MnPt5Sb (space group P4/mmm), on the lattice of MnCu5Sb | LDA | magnetic moment: 0.51 μB per atom
orthorhombic Cr₂Co₃Ir₃ (space group Fmmm) | SOGGA (remark: doubtful) | magnetic moment: 0.12 μB per atom